Simulation summary

## Cr4AuGeC2 in P-6m2
SevenNet-0 (machine-learned potential) results
formation energy: -0.18 eV per atom

## Ta5Nb5Mn2 in Pmm2, Pmm2 order with 34% unlike pairs
DFT (PBEsol) results
mean atomic volume: 16.3 Å³/atom

## 6H-ZnS in P63mc, -1.5% uniaxial strain along [11-20]
HSE06 hybrid DFT results
reciprocal of the direction-averaged inverse hole effective mass: 0.493 m_0
lab value: unstrained ZnS (phase not stated): hole mass 0.59 m_e

## SiCoGe in Pnma
MACE-MPA-0 (machine-learned potential) results
formation energy: -0.12 eV per atom